At the HSE06 hybrid DFT level, a defect pair of yttrium at the germanium position and a hydrogen interstitial defect in α-quartz GeO₂ (charge +1, spin 1/2, about C1 symmetry, nucleus: H with 1 O at 0.99 Å, part of the defect, 2.55 Å from the atom with the most spin) (remark: a lower, rearranged state exists) shows a principal ¹H hyperfine value (smallest in size) of -3.93 MHz, a principal ¹H hyperfine value (middle in size) of -4.18 MHz and a principal ¹H hyperfine value (largest in size) of 8.38 MHz.
According to HSE06 hybrid DFT, a defect pair of lithium at the gallium position and a hydrogen interstitial defect in β-Ga₂O₃ (C2/m, monoclinic) (charge 0, spin 1/2, on the Ga site with 4 O at a mean 1.84 Å, about C1 symmetry, nucleus: H with 1 O at 0.97 Å, part of the defect, 3.36 Å from the atom with the most spin) has a principal ¹H hyperfine value (smallest in size) of -1.61 MHz, a principal ¹H hyperfine value (middle in size) of -2.37 MHz and a principal ¹H hyperfine value (largest in size) of 3.11 MHz.
At the HSE06 hybrid DFT level, a defect pair of aluminum at the silicon position and a hydrogen interstitial defect in zircon-type HfSiO₄ (charge -1, spin 1/2, about C1 symmetry, nucleus: H with 4 O at 1.90 to 2.13 Å, 1 Al at 1.93 Å and 1 Si at 1.95 Å, part of the defect and with the most spin) (remark: this charge is never the stable one) shows a principal ¹H hyperfine value (smallest in size) of 1212 MHz, a principal ¹H hyperfine value (middle in size) of 1229 MHz and a principal ¹H hyperfine value (largest in size) of 1232 MHz.
According to HSE06 hybrid DFT, a defect pair of a hydrogen interstitial defect and a hydrogen interstitial defect in θ-Al₂O₃ (C2/m, monoclinic) (charge -1, spin 1/2, about C1 symmetry, nucleus: H with 2 Al at 1.62 to 1.63 Å, part of the defect, 2.18 Å from the atom with the most spin) (remark: this charge is never the stable one) has a principal ¹H hyperfine value (smallest in size) of -2.46 MHz, a principal ¹H hyperfine value (middle in size) of -5.44 MHz and a principal ¹H hyperfine value (largest in size) of 8.04 MHz.